3R-CuInO₂, Zn replacing In (Zn_In), substitution level 1/7 / GGA-PBEsol / substitution energy 1.06 eV
Nb₄WC₂N₃ in P3m1, O replacing C (O_C) (site 1 of 2), substitution level 1/8 / HSE / near-Fermi-level density of states (DOS, window half-width ≈ 0.4 eV) 0.199 states/eV per atom
intermetallic TaVW₄ in P4/mmm / HSE (remark: doubtful: it includes the strain energy of another functional's geometry) / E_form -0.10 eV per atom
intermetallic CaZn₁₁ in I4₁/amd, Al replacing Zn (Al_Zn) (site 3 of 3), substitution level 1/22 / HSE / substitution energy 0.16 eV
intermetallic Y₂Pt₃Cu in P6₃/mmc, La replacing Y (La_Y), substitution level 1/12 / GGA-PBEsol / near-Fermi-level density of states (DOS, window half-width ≈ 0.4 eV) 0.437 states/eV per atom
high-pressure orthorhombic FeP₄, (110) slab, 8.9 Å thin film / GGA-PBEsol / electron affinity (EA) 4.79 eV
Ca2Au3Zn4Sn in P-4m2, neutral B interstitial, 30-atom cell / r²SCAN / near-Fermi-level density of states (DOS, window half-width ≈ 0.4 eV) 0.373 states/eV per atom
hafnium cobalt boride HfCo₂B₂ in I4/mmm, (100) slab, 6.8 Å thin film / GGA-PBEsol / near-Fermi-level density of states (DOS, window half-width ≈ 0.2 eV) 0.733 states/eV per atom
TaRuCoAl in F-43m, Ga substituting for Al, 1 in 8 / GGA-PBEsol / substitution energy 0.51 eV
strontium platinum silicide SrPt₂Si in P6₂22 / r2SCAN+SOC / calculated band gap 0.00 eV
intermetallic Y₆RhZn in C2/m, neutral Rh vacancy (V_Rh), periodic cell with 32 atoms / DFT-LDA / near-Fermi-level density of states (DOS, window half-width ≈ 0.4 eV) 1.344 states/eV per atom
Pt5AuZn2 in Pbam, neutral Au-on-Pt antisite (site 1 of 3), 32-atom cell, from the pure elements / SevenNet-l3i5 (machine-learned potential) / energy of formation 0.30 eV
intermetallic VIr₃ in Pm3̄m, W replacing vanadium (W_V), substitution level 1/8 / rev-vdW-DF2 (remark: doubtful: it includes the strain energy of another functional's geometry) / substitution energy 0.68 eV
intermetallic Mg₃Ga₂Al in Ibam, (010) slab, 21.3 Å thin film / r2SCAN+SOC (remark: doubtful) / WF 3.56 eV
intermetallic TiW₂MoAl₁₂ in Pmm2, neutral Al vacancy (V_Al) (site 1 of 8), periodic cell with 32 atoms / r²SCAN / near-Fermi-level density of states (DOS, window half-width ≈ 0.4 eV) 0.186 states/eV per atom
Si₂GeO₆ in Ima2 / MACE-MPA-0 (machine-learned potential) / mean atomic volume 14.3 Å³ per atom
intermetallic Ca₃Au₄Sn in R3̄m, neutral Ca vacancy (V_Ca) (14-fold site), 32-atom cell, μi = μi(pure element) / rev-vdW-DF2 (remark: doubtful: it includes the strain energy of another functional's geometry) / energy of formation 2.47 eV
titanium tantalum germanide Ti₃Ta₃Ge₄ in Amm2 / AM05 / near-Fermi-level density of states (DOS, window half-width ≈ 0.4 eV) 0.403 states/eV per atom
AsS in P212121, neutral S interstitial, 32-atom cell / OFR2 / calculated widest band gap in the vicinity of the Fermi level 1.391 eV / calculated occupied-unoccupied gap 1.391 eV; vs experiment: undoped AsS (realgar, P21/c): optical gap = 2.4 eV (photoconductivity)
zirconium copper arsenide Zr₆CuAs₂ in P6̄2m, (101̄0) slab, 19.2 Å thin film / r²SCAN / near-Fermi-level density of states (DOS, window half-width ≈ 0.2 eV) 0.892 states/eV per atom
rhodium zinc germanide Rh₄ZnGe₂ in P4/mmm, neutral N interstitial defect (Nᵢ), 28-atom cell, μi = μi(pure element) / PET-OMat-S (machine-learned potential) / energy of formation 2.52 eV
intermetallic Mn₃Pt₁₂Ga in P4/mmm / HSE / near-Fermi-level density of states (DOS, window half-width ≈ 0.4 eV) 0.490 states/eV per atom / spin polarisation of the electronic states near the Fermi level 10.21 % / maximum spin magnetic moment on a single atom 4.365 μ_B
In3Te4 in R-3m, B substituting for Te (3-fold site), 1 in 16 / HSE06+D3(BJ) (remark: doubtful) / near-Fermi-level density of states (DOS, window half-width ≈ 0.4 eV) 0.185 states/eV per atom
La2Ir4Sn3Sb in C222, Ba substituting for La, 1 in 6 / vdW-DF-cx / near-Fermi-level density of states (DOS, window half-width ≈ 0.4 eV) 0.504 states/eV per atom